Simulation summary

trigonal GaGe2Te [P-3m1] by r²SCAN → net spin moment 0.00 μB per atom